{"compound": "free-standing (001) slab of tetragonal (P42/nmc) Hf0.5Zr0.5O2 with 2 cation layers", "system": "indexed on a 3.6 × 3.6 × 5.2 Å cell, Hf and Zr in alternate planes, bare, held to its symmetry", "method": "HSE06 on r²SCAN+rVV10 geometries", "remark": "not checked against measurements; keeps its phase only while its symmetry is held; the k-mesh can miss a band edge", "bulk-referenced electron affinity (average of the two surfaces) [eV]": 2.27}
{"compound": "a free-standing (110) film of 8 cation layers cut from polar orthorhombic (Pca21) HfO2", "system": "polar axis c, with 1 HF taken up on each face per 36 Å² cell", "method": "one-shot HSE06 on r²SCAN+rVV10 orbitals and geometries", "remark": "not checked against measurements; sensitive to the arrangement of H; the k-mesh can miss a band edge", "bulk-referenced electron affinity (average of the two surfaces) [eV]": 2.13}
{"compound": "slab model of the orthorhombic Pca21 ZrO2 (111) surface (free-standing, 5 cation layers)", "system": "polar axis c, with 4 × (O replaced by NH) on each face per 46 Å² cell", "method": "one-shot HSE06 on r²SCAN+rVV10 orbitals and geometries", "remark": "not checked against measurements; sensitive to the arrangement of H; the k-mesh can miss a band edge", "bulk-referenced electron affinity (positive polarization face) [eV]": -0.01, "bulk-based EA of the negatively polarized surface [eV]": 1.26}